Simulation summary

Crystal	Symmetry	Case	Theory	Remark	Result	experiment
CdSn3O4	-	2D sheet, -1% in-plane uniaxial strain perpendicular to the shortest lattice vector	DFT-PBEsol	doubtful	harmonic average of the effective mass of holes over crystal directions 3.697 m₀	-
PtS2	Pnnm	-	MACE-MPA-0 (machine-learned potential)	doubtful: it relaxed to a cell whose proportions differ from the given one's by over 8%	ΔEf -0.18 eV/atom	PtS2 (P-3m1): formation enthalpy -26.64 kcal/mol (298 K)
SnSi5	P3m1	-	GFN1-xTB (tight binding)	-	compression modulus 76 GPa	-
CrCdTe2	R3m	-	PET-OMat-S (machine-learned potential)	-	ΔEf -0.14 eV/atom	-